First-principles data

formula & symmetry & case & method & remark & surface energy [J/m2] \\
\hline
CaSe3 (210) & P-421m, tetragonal & - & DFT (r2SCAN) & - & 0.30 \\
B19 IrMo (011) & Pmma, orthorhombic & - & DFT (r2SCAN) & - & 2.92 \\
W2B (312) & I4/mcm, tetragonal & - & DFT (r2SCAN) & - & 3.50 \\
In2Au5Pd5 (31-3) & C2/m, monoclinic & - & DFT (r2SCAN) & - & 1.06 \\
GaNi2 (0001) & P63/mmc, hexagonal & spin polarisation off & DFT (r2SCAN) & - & 1.82 \\
AgBaTeF (102) & P4/nmm, tetragonal & - & r2SCAN+rVV10 & - & 0.51 \\
B20 CoSi (201) & P213, cubic & spin polarisation off & DFT (PBEsol) & - & 2.39 \\
Lu2AsTe (10-17) & R-3m, rhombohedral & - & r2SCAN+rVV10 & - & 0.99 \\
Bi2Ca3O (100) & Pbam, orthorhombic & - & DFT (r2SCAN) & - & 0.58 \\
MgCl6 (02-1) & P-1, triclinic & - & r2SCAN+rVV10 & - & 0.18 \\
InGeO2 (11-20) & R-3m, rhombohedral & - & DFT (r2SCAN) & - & 0.43 \\
SnAg3Mg4 (110) & Im-3m, cubic & - & DFT (r2SCAN) & - & 0.68 \\
Tl24SrZn7Cl40 & I-4m2 & (110) surface & DFT (r2SCAN) & - & 0.15 \\
SnNaP (0001) & P63mc, hexagonal & - & r2SCAN+rVV10 & may be polar & 0.77 \\
Ni7Ta3 (001) & P-1, triclinic & spin polarisation off & DFT (r2SCAN) & - & 2.75 \\
V20Si4C7P (001) & Cmm2, orthorhombic & - & DFT (r2SCAN) & - & 2.77 \\